First-principles data

According to HSE, the (In_Hf–H_i) defect complex in baddeleyite-type hafnium(IV) oxide (charge -1, spin 1/2, about C1 symmetry, nucleus: Hf with 7 O at 2.07 to 2.25 Å, 3.2 Å from the atom with the most spin) (remark: hardly checked against measurements for such a metal; this charge is never the stable one; the orbital term is left out, and may be large; the isotropic part lacks core polarization) has a hafnium-177 hyperfine interaction tensor eigenvalue closest to zero of -6.75 MHz, an intermediate-magnitude principal value of the ¹⁷⁷Hf hyperfine tensor of -22.8 MHz and a hafnium-177 hyperfine interaction tensor eigenvalue farthest from zero of -25.2 MHz.